DFT-r2SCAN predicts that a Zn atom (bonded to 4 O; 3.91 Å from the defect) at interstitial H (charge +1; as a hydroxyl; nearest metals Ga at 2.6 Å, In at 2.7 Å, In at 2.8 Å, In at 2.9 Å and Zn at 3.3 Å) in non-crystalline In–Ga–Zn oxide with [In]:[Ga]:[Zn] = 5:1:6 (remark: such values missed their lab check; a learned potential made the glass) has a quadrupole coupling C_Q of ⁶⁷Zn of 19.2 MHz and a field-gradient asymmetry η of 0.15.